Calculated properties

triclinic Li16Zn8Al16Se39 (space group P1); r2SCAN+rVV10; net magnetic moment μ 0.00 μ_B/atom
V3Ga2N (space group P4132); r2SCAN; net magnetic moment μ 0.00 μ_B/atom
cubic Sm4IrGa12 (space group Im-3m); r2SCAN (remark: 4f moments left out); net magnetic moment μ 0.00 μ_B/atom
hexagonal ScOI (space group P6cc); HSE06; net magnetic moment μ 0.00 μ_B/atom
Zr12C8S5 (space group R3m); r2SCAN; net magnetic moment μ 0.00 μ_B/atom
tetragonal Hf3Te2 (space group I4/mmm); r2SCAN+D4; net magnetic moment μ 0.00 μ_B/atom
monoclinic LiV6Cu7 (space group C2/m); r2SCAN; net magnetic moment μ 0.00 μ_B/atom
Ti4Ta2Sn3C4 (space group R3m); r2SCAN; net magnetic moment μ 0.00 μ_B/atom
orthorhombic Mn6Pd7Ge5 (space group Imm2); r2SCAN; net magnetic moment μ 1.33 μ_B/atom
monoclinic TiGe2N4 (space group P21/m); r2SCAN; net magnetic moment μ 0.00 μ_B/atom
rhombohedral LiZr2Ta2C3O2 (space group R-3m); r2SCAN; net magnetic moment μ 0.00 μ_B/atom
tetragonal KPd4Se2F4 (space group P-42m); r2SCAN; net magnetic moment μ 0.00 μ_B/atom